Simulation summary

Task: estimate the harmonic transition-state theory on r2SCAN+rVV10//rev-vdW-DF2 result for the H-elimination step cyclo[CH(O)CHCH2CHCHCH]* → cyclo[CCH(O)CHCHCHCH2]* + H* on an Rh(211) slab (remark: the same calculation in rev-vdW-DF2 missed its lab check on barriers; the slab's lower magnetic state isn't used).
Answer: 200 °C forward rate constant, log10(k/s⁻¹) 11.1, 300 °C forward rate constant, log10(k/s⁻¹) 11.4, 400 °C forward rate constant, log10(k/s⁻¹) 11.6 and log10 of the backward rate constant in site⁻¹ s⁻¹ at 300 °C and unit coverages 5.5

Task: estimate the harmonic transition-state theory on RPBE//rev-vdW-DF2 result for the cleavage of adsorbed CHCC into CHC* and C* at the PtSi(011) surface terminated by Si atoms (Miller indices for b < a < c) (remark: the surface itself rearranges).
Answer: 200 °C forward rate constant, log10(k/s⁻¹) -15.9, 300 °C forward rate constant, log10(k/s⁻¹) -10.9, 400 °C forward rate constant, log10(k/s⁻¹) -7.5 and log10 of the backward rate constant in site⁻¹ s⁻¹ at 300 °C and unit coverages -0.8

Q: What does harmonic transition-state theory on r2SCAN+rVV10//rev-vdW-DF2 give for the H-elimination step cyclo[CH(O)CH2CH2CHCHCH]* → cyclo[CCH(O)CH2CH2CHCH]* + H* on an Ru(10-11) slab (remark: the same calculation in rev-vdW-DF2 missed its lab check on barriers)?
A: The 200 °C forward rate constant, log10(k/s⁻¹) is 11.6, the 300 °C forward rate constant, log10(k/s⁻¹) is 11.9, the 400 °C forward rate constant, log10(k/s⁻¹) is 12.1 and the log10 of the backward rate constant in site⁻¹ s⁻¹ at 300 °C and unit coverages is 7.4.

Q: What does harmonic transition-state theory on RPBE//rev-vdW-DF2 give for the reaction Me-amd* → CH3CNCH3* + CH3N* on Ru/Si-terminated CsCl-type RuSi(110) (Me-amd: N,N'-dimethylacetamidinate)?
A: The 200 °C forward rate constant, log10(k/s⁻¹) is -5.1, the 300 °C forward rate constant, log10(k/s⁻¹) is -2.0, the 400 °C forward rate constant, log10(k/s⁻¹) is 0.1 and the log10 of the backward rate constant in site⁻¹ s⁻¹ at 300 °C and unit coverages is -2.4.